Simulation summary

When the CdZnTe2(102) surface (No. 122) is calculated with r2SCAN+rVV10, the surface energy is 0.4 J/m2.

We ran PBEsol+DMFT at 600 K with a fixed double counting, paramagnetic on ScCoPdIn (P4/nmm) (double counting: fixed, bands: pbesol, kelvin: 600) and found that its paramagnet's gap by DMFT is 0.0 eV, its mass enhancement by DMFT is 1.95, its electronic heat capacity coefficient γ by DMFT, per formula unit is 21.0 mJ/(mol K²), its paramagnet's largest lasting local moment along one axis by DMFT is 0.61 μB and its largest instantaneous local moment along one axis by DMFT is 1.51 μB.

When TiCrB4 (No. 71) is calculated with r2SCAN meta-GGA, the net moment is 0.3 μB/atom.

We ran r2SCAN meta-GGA on Ba3Cu2O5 (No. 123) and found that its volume is 16 Å³/atom.

We ran r2SCAN+DMFT at 600 K with a fixed double counting on FeRhAl2 (P-3m1) and found that its magnetic ions' share of the states at the poorer edge of the gap by DMFT, taken as 0 if there is no gap or a wide band sets it is 0.00 %.

We ran r2SCAN meta-GGA on CaSc2Si2 (No. 59) and found that its density is 2.70 g/cm³, its energy above competing phases is 61 meV/atom, its cohesive energy is 4.58 eV/atom and its states at Fermi level is 0.51 per eV per atom.

We ran r2SCAN meta-GGA on Mn3Pd (P4/mmm) (remark: the magnetic order is undecided) and found that its net moment is 0.4 μB/atom.

We ran r2SCAN+U on Cu4GeO6 (No. 21) and found that its shear modulus is 30 GPa and its Young's modulus is 83 GPa.